Calculated properties

We ran HSE06 hybrid DFT on the N-C pair (N$_\text{i}$–C$_\text{Si}$) in diamond cubic Si (Fd$\bar{3}$m) (charge 0, spin 1/2, about C1 symmetry, nucleus: Si with 4 Si at 2.36 to 2.44 Å, 5.74 Å from the atom with the most spin) (remark: the isotropic part lacks core polarization) and found that its smallest-magnitude principal value of the ²⁹Si hyperfine tensor is -60.2 MHz, its intermediate-magnitude principal value of the ²⁹Si hyperfine tensor is -60.8 MHz and its ²⁹Si principal hyperfine coupling constant of largest magnitude is -75.4 MHz. We ran HSE06 hybrid DFT on O on C's site next to interstitial O in 4H-SiC (P63mc) (4H polytype, charge +1, spin 1/2, on the hexagonal site of C, about Cs symmetry, nucleus: Si with 4 C at 1.88 to 1.90 Å, 3.05 Å from the atom with the most spin, mean of 2 alike) (remark: this charge is never the stable one; the isotropic part lacks core polarization) and found that its smallest-magnitude principal value of the ²⁹Si hyperfine tensor is -18.8 MHz, its intermediate-magnitude principal value of the ²⁹Si hyperfine tensor is -19.4 MHz and its ²⁹Si principal hyperfine coupling constant of largest magnitude is -21.5 MHz. When Ga on Si's site in β-Si3N4 (P63/m) (charge 0, spin 1/2, about Cs symmetry, nucleus: Si with 4 N at 1.72 to 1.74 Å, 4.22 Å from the atom with the most spin, mean of 2 alike) is calculated with HSE06 hybrid DFT (remark: the isotropic part lacks core polarization), the smallest-magnitude principal value of the ²⁹Si hyperfine tensor is 1.02 MHz, the intermediate-magnitude principal value of the ²⁹Si hyperfine tensor is 1.51 MHz and the ²⁹Si principal hyperfine coupling constant of largest magnitude is 1.59 MHz.